B₂₄CMg₂ (P4̄n2), at 300 K
functional: r²SCAN
lattice thermal conductivity: 12 W/(m K)
isotopically pure lattice thermal conductivity: 13 W/(m K)
lattice thermal conductivity in 100 nm grains: 7.5 W/(m K)
lattice thermal diffusivity: 4.7 mm²/s
isochoric heat capacity: 2.52 MJ/(m³ K)
heat capacity weighted anharmonic linewidth percent of frequency: 0.53